According to r2SCAN, Ni5Si (Cmmm) (ISPIN = 1) has a cell volume per atom of 10.4 Å³/atom.